ordered W0.5Mo0.5Se0.25Te1.75 (Cm, monoclinic), (100) biaxial strain, ε∥ = +2%, ε⊥ = 0; r2SCAN+rVV10; mean distance to the nearest neighbour: 2.694 Å; shortest distance from W to its first shell of neighbours: 2.576 Å; longest distance from W to its first shell of neighbours: 2.751 Å
ordered Sr0.5Ca0.5F2 (P4/mmm, tetragonal); r²SCAN; calculated smallest direct gap: 7.627 eV